Formula; Space group; Functional; in-plane (ab) electron effective mass [m0]
NaLiUCl6 (sodium lithium uranium chloride); P-31c; r2SCAN+U; 45